Simulation summary

Ir(111) with subsurface interstitial H, H areal density 1.7 nm⁻², energetically preferred site between 2.15 and 4.3 Å deep by rev-vdW-DF2 (remark: this method missed its lab check on pure metals) -> H solution energy relative to half a gas-phase H₂ molecule (negative if exothermic) 1.04 eV, energy difference ΔE with respect to H at the surface adsorption site 1.53 eV
4H-polytype SiC, (0001̄) surface with bilayer steps, remaining dangling bonds terminated by H, reaction Cl* + H* → HCl(g) (recombinative desorption) at an atom of a step's edge and the lower terrace's nearest (Si-Cl and C-H), 2.62 nm² slab cell by r2SCAN+rVV10 (remark: the saddle may be that of another motion) -> Bader charge of the reacting Si atom at the transition state 2.24 e, Bader charge of the reacting C atom at the transition state -2.34 e, Bader charge of the reacting H atom at the transition state 0.30 e, Bader charge of the reacting Cl atom at the transition state -0.38 e
gas-phase reaction Rh(cod)Cp → RhCp + cod, cod: 1,5-cyclooctadiene by rev-vdW-DF2//PBE0-D3(BJ) (remark: not checked against measurements) -> ΔH_r(T = 298 K) 386.8 kJ/mol
amorphous In-Ga-Zn oxide (In:Ga:Zn = 2:1:2), O atom (neighbours Ga at 1.91 Å (which has 5 O), Zn at 1.99 Å (4 O), In at 2.17 Å (5 O), In at 2.30 Å (6 O)), defect-free, quenched sample 3, 1 eV broadening, energy scale calibrated to ZnO's measured peak by r2SCAN with half a core hole (remark: not checked against measurements; a learned potential made the glass) -> absolute height of the 1st of 2 peaks in the oxygen K-edge absorption spectrum 1.19 Mb, oxygen K-edge photoabsorption cross section at peak 2 of 2 1.18 Mb
GaN, substitutional sodium impurity at the gallium site (Na_Ga) by DD-RSH-CAM -> d_min(Na–N), q = +1 2.20 Å, Na dopant offset from the lattice site at q = +1 0.03 Å, d_min(Na–N), q = 0 2.18 Å, Na dopant offset from the lattice site at q = 0 0.06 Å, d_min(Na–N), q = -1 2.17 Å, Na dopant offset from the lattice site at q = -1 0.04 Å
orthorhombic MoN (Pnma), silicon diffusion via vacancies, on the Mo site, paired with a V_Mo, axes b < c < a by optB86b-vdW on r2SCAN geometries (remark: not checked against measurements; the perfect host can distort, which makes this less sure; a structure wasn't relaxed in its final electronic state; activation energies built on it missed their lab check) -> E_m along [010] 3.38 eV, upper bound on the migration barrier for three-dimensional diffusion 3.61 eV, peak energy of the highest impurity–vacancy exchange step, measured from the most strongly bound impurity–vacancy pair 3.38 eV
gaseous MoCl(NCMe), name: (acetonitrile)chloromolybdenum by ωB97M-V without VV10//ωB97X-D3(BJ) (remark: a ground state's spin is unsure) -> net dipole moment 10.94 D
Mo (110), bare, bis(ethylbenzene)molybdenum adsorbed on a full inhibitor layer of aniline (bound by aniline → C6H6N* + ½ H2; 2.6 per nm²), lateral cell area: 1.54 nm² by transition-state theory on optB88-vdW//r2SCAN+rVV10 (remark: not checked against measurements; a structure isn't fully relaxed; with estimated vibrations) -> Arrhenius activation energy of molecular desorption at 250 °C 0.98 eV, common logarithm of k_des in s⁻¹ for the molecularly adsorbed species leaving intact at 150 °C 6.7, common logarithm of k_des in s⁻¹ for the molecularly adsorbed species leaving intact at 250 °C 9.0, common logarithm of k_des in s⁻¹ for the molecularly adsorbed species leaving intact at 350 °C 10.5
adsorbed HN(CH₃)₂ on Si-terminated NbSi₂(101̄2) by rev-vdW-DF2 (remark: this method missed its lab check on binding energies) -> harmonic ΔG_ads at 200 °C, 10 Pa 0.12 eV, harmonic ΔG_ads at 300 °C, 10 Pa 0.37 eV, harmonic ΔG_ads at 400 °C, 10 Pa 0.62 eV
dissociation of Ta(NH)F* into Ta(NH)* and F* on N-terminated ε-TaN(101̄1) by harmonic transition-state theory on rev-vdW-DF2 (remark: this method missed its lab check on barriers) -> base-10 logarithm of the forward reaction rate constant in s⁻¹ at 200 °C 1.8, base-10 logarithm of the forward reaction rate constant in s⁻¹ at 300 °C 3.6, base-10 logarithm of the forward reaction rate constant in s⁻¹ at 400 °C 4.9, log10 of the reverse reaction rate per site in s⁻¹ at unit coverages and 300 °C 6.8
aqueous conversion of [RuO(O2)(OH)3]⁻ (trigonal bipyramidal, triplet, ligand bound by 1 O) to [RuO2(HO2)(OH)2]⁻ (trigonal bipyramidal, singlet, ligand bound by 1 O, protonated at O), balanced by liquid water; ligand, in any protonation state: peroxide by LC-ωPBE-D3(BJ)/SMD//B3LYP-D4 with no outer waters (remark: not checked against measurements; a ligand is largely a radical, so the oxidation state is only formal) -> standard free energy change ΔG° at 25 °C 64.1 kJ/mol
Al4Ca (I4/mmm), r2SCAN structure by HSE06 -> ballistic conductance per unit area across the (001) plane 0.243 ×10¹⁵ S/m², ballistic conductance per unit area across the (100) plane 0.451 ×10¹⁵ S/m², ballistic conductance per unit area across the (110) plane 0.452 ×10¹⁵ S/m², ballistic conductance per unit area across the (101) plane 0.429 ×10¹⁵ S/m², ballistic conductance per unit area across the (111) plane 0.441 ×10¹⁵ S/m²
Si₂₈B₆P₄O₇₅ glass (a borophosphosilicate with Si, B and P in the atomic proportions 14:3:2), reaction P-O + H2 → P-H + H-O of one molecule with one P-O bond, local environment of one typical 1.56 Å bond: 4 O around the attacked P, 1 P and 1 Si around the departing O, with a 147° bond angle at the latter by r2SCAN+rVV10 (remark: this method missed its lab check on reaction energies; the glass is a bond-switching model) -> energy change on reaction, starting from the free gas and the gas-free glass (negative when favoured) 0.18 eV
indium zinc oxide (amorphous, 1 In per 1 Zn), In atom (with a share of the trapped electrons; neighbours O at 2.12, 2.13, 2.17, 2.23 and 2.28 Å; nearest metal Zn at 2.82 Å; 2.1 Å from the defect) at an O vacancy (charge 0; the missing O was bonded to 3 In and 1 Zn; nearest metals Zn at 1.9 Å, In at 2.1 Å, In at 2.2 Å, In at 2.7 Å and Zn at 3.3 Å) by HSE06 ΔSCF on r2SCAN geometries (remark: not checked against measurements; a learned potential made the glass; the structure isn't a minimum in HSE06; it may ionize in a larger cell) -> In 3d chemical shift in binding energy, referenced to the average of all In sites in the defect-free film -0.43 eV
1T-HfS₂, substitutional tantalum impurity at the hafnium site (Ta_Hf) by DD-RSH-CAM (remark: a charge may not be stable; this method missed its lab check on levels) -> photoluminescence linewidth at 300 K for recombination of a valence-band hole with the defect in charge state 0 0.33 eV
tetragonal Cu₂LaGe₂ (I4/mmm), DFT-r2SCAN optimised crystal structure by LAK + Boltzmann transport with a constant mean free path (remark: the same calculation in r2SCAN missed its lab check) -> single-band carrier concentration at 295 K from the absolute value of the mean R_H 1.73 ×10²² cm⁻³, Hall mobility per nm of mean free path at 295 K 2.29 cm²/Vs